With r²SCAN+rVV10, we obtain for the band of the Si-O stretch of OH bonded to Si (mixed with the motion of the slab's own bonds; bend of OH bonded to Si; 5 modes per cell) at the reacting site before the step O-Ru(C5H5)* + HCOOH → O-Ru(O2CH)* + CpH (earlier: RuCp2 binds at O-H and loses Cp as CpH) on OH-terminated α-cristobalite SiO2(101) with 4.9 single Si-OH groups per nm² (1.6 nm² cell) (remark: not checked against measurements) an IR intensity per cell from the dynamic dipole normal to the surface of 290 km/mol.